Calculated properties

diamond cubic Si (Fd-3m), Al on Si's site next to In on Si's site, charge -1, spin 1/2, about C3v symmetry, nucleus: Si with 4 Si at 2.35 to 2.36 Å, 3.68 Å from the atom with the most spin, mean of 3 alike; PBEsol on HSE06 geometries; net spin on the atom (in its Voronoi cell): 0.028 electrons
β-Si3N4, C substituting for N neighboring the H interstitial, charge -1, spin 1/2, on the N site with 3 Si at a mean 1.74 Å, about Cs symmetry, nucleus: Si with 4 N at 1.70 to 1.73 Å, 3.12 Å from the atom with the most spin; r2SCAN on HSE06 geometries (remark: this charge is never the stable one); net spin on the atom (in its Voronoi cell): 0.033 electrons
α-quartz SiO2 (P3_221, #154), missing O atom neighboring a missing Si atom, charge -1, spin 1/2, about C1 symmetry, nucleus: Si with 4 O at 1.60 to 1.65 Å, 3.74 Å from the atom with the most spin; r2SCAN on HSE06 geometries; net spin on the atom (in its Voronoi cell): 0.008 electrons
zinc-blende InP (F-43m), O on P's site, charge 0, spin 1/2, about Td symmetry, nucleus: P with 4 In at 2.56 Å, 7.23 Å from the atom with the most spin, mean of 12 alike, the higher in isotropic coupling's size of 2 such; r2SCAN on HSE06 geometries; net spin on the atom (in its Voronoi cell): 0.001 electrons
cubic Y2O3 (Ia-3), interstitial H, charge 0, spin 1/2, about C3 symmetry, nucleus: Y with 6 O at 2.27 to 2.29 Å, 4.38 Å from the atom with the most spin, mean of 3 alike; HSE (remark: this charge is never the stable one); net spin on the atom (in its Voronoi cell): 0.002 electrons; net p spin on the atom (in its PAW sphere): 0.002 electrons; net d spin on the atom (in its PAW sphere): 0.001 electrons; net f spin on the atom (in its PAW sphere): 0.001 electrons
zincblende SiGe, Cu substituting for Si, an ordered alloy, charge 0, spin 1/2, about Cs symmetry, nucleus: Si with 4 Ge at 2.39 to 2.41 Å, 6.04 Å from the atom with the most spin, mean of 2 alike; HSE (remark: not the lowest state that a search found; not HSE06's ground state; probably depends on the cell's size; a mean over unlike nuclei or directions; sensitive to the k-mesh); net spin on the atom (in its Voronoi cell): 0.021 electrons; net s spin on the atom (in its PAW sphere): 0.001 electrons; net p spin on the atom (in its PAW sphere): 0.009 electrons
4H-SiC, missing Si atom, 4H polytype, charge -2, spin 1, on the quasi-cubic site of Si, about Cs symmetry, nucleus: C with 4 Si at 1.87 to 1.91 Å, 2.95 Å from the atom with the most spin, mean of 2 alike; r2SCAN on HSE06 geometries (remark: not fully relaxed); net spin on the atom (in its Voronoi cell): 0.034 electrons
monoclinic HfO2 (P21/c), interstitial O, charge -1, spin 1/2, about C1 symmetry, nucleus: Hf with 7 O at 2.05 to 2.25 Å, 3.17 Å from the atom with the most spin; HSE (remark: this charge is never the stable one); net spin on the atom (in its Voronoi cell): -0.006 electrons; net d spin on the atom (in its PAW sphere): -0.006 electrons